Calculated properties

Cu3Sb2 [Ibam, no. 72] by r²SCAN -> interband imaginary permittivity ε″ at 0.5 eV 95, interband imaginary permittivity ε″ at 0.75 eV 44, interband imaginary permittivity ε″ at 1 eV 27, interband imaginary permittivity ε″ at 1.25 eV 23, interband imaginary permittivity ε″ at 1.5 eV 18, interband imaginary permittivity ε″ at 2 eV 14
HfCuSn2 [P4/nmm, no. 129] by r²SCAN -> interband imaginary permittivity ε″ at 0.5 eV 50, interband imaginary permittivity ε″ at 0.75 eV 32, interband imaginary permittivity ε″ at 1 eV 28, interband imaginary permittivity ε″ at 1.25 eV 24, interband imaginary permittivity ε″ at 1.5 eV 24, interband imaginary permittivity ε″ at 2 eV 25
CaPd3S4 [Pm-3n] by r²SCAN -> interband imaginary permittivity ε″ at 0.5 eV 8.3, interband imaginary permittivity ε″ at 0.75 eV 6.7, interband imaginary permittivity ε″ at 1 eV 7.4, interband imaginary permittivity ε″ at 1.25 eV 16, interband imaginary permittivity ε″ at 1.5 eV 13, interband imaginary permittivity ε″ at 2 eV 17
Fe2CoPtN [P4/mmm] by r²SCAN -> interband imaginary permittivity ε″ at 0.5 eV 42, interband imaginary permittivity ε″ at 0.75 eV 30, interband imaginary permittivity ε″ at 1 eV 30, interband imaginary permittivity ε″ at 1.25 eV 31, interband imaginary permittivity ε″ at 1.5 eV 26, interband imaginary permittivity ε″ at 2 eV 22
Sr2Pd3AuAs4 [P-4m2, no. 115] by r²SCAN -> interband imaginary permittivity ε″ at 0.5 eV 55, interband imaginary permittivity ε″ at 0.75 eV 50, interband imaginary permittivity ε″ at 1 eV 42, interband imaginary permittivity ε″ at 1.25 eV 26, interband imaginary permittivity ε″ at 1.5 eV 17, interband imaginary permittivity ε″ at 2 eV 8.2
Mn3Co4As [I4/mmm, no. 139] by r²SCAN -> interband imaginary permittivity ε″ at 0.5 eV 69, interband imaginary permittivity ε″ at 0.75 eV 32, interband imaginary permittivity ε″ at 1 eV 21, interband imaginary permittivity ε″ at 1.25 eV 15, interband imaginary permittivity ε″ at 1.5 eV 12, interband imaginary permittivity ε″ at 2 eV 12
Sc3SiN2 [P63/mmc] by r²SCAN -> interband imaginary permittivity ε″ at 3 eV 6.9, interband imaginary permittivity ε″ at 5 eV 7.1
Ag5Zn4Al [P4/mmm] by r²SCAN -> interband imaginary permittivity ε″ at 0.5 eV 52, interband imaginary permittivity ε″ at 0.75 eV 14, interband imaginary permittivity ε″ at 1 eV 8.2, interband imaginary permittivity ε″ at 1.25 eV 4.7, interband imaginary permittivity ε″ at 1.5 eV 5.6, interband imaginary permittivity ε″ at 2 eV 14
Ag3Ga [P-6m2, no. 187] by r²SCAN -> interband imaginary permittivity ε″ at 0.5 eV 29, interband imaginary permittivity ε″ at 0.75 eV 65, interband imaginary permittivity ε″ at 1 eV 68, interband imaginary permittivity ε″ at 1.25 eV 41, interband imaginary permittivity ε″ at 1.5 eV 25, interband imaginary permittivity ε″ at 2 eV 8.0
Ba2Pd3Sn4Bi [P-4m2] by r²SCAN -> interband imaginary permittivity ε″ at 3 eV 10, interband imaginary permittivity ε″ at 5 eV 6.5
Ti3N2 [P-3m1] by r²SCAN -> interband imaginary permittivity ε″ at 0.5 eV 75, interband imaginary permittivity ε″ at 0.75 eV 45, interband imaginary permittivity ε″ at 1 eV 32, interband imaginary permittivity ε″ at 1.25 eV 31, interband imaginary permittivity ε″ at 1.5 eV 30, interband imaginary permittivity ε″ at 2 eV 24
TiNiGa [P63/mmc, no. 194] by r²SCAN -> interband imaginary permittivity ε″ at 3 eV 13, interband imaginary permittivity ε″ at 5 eV 8.9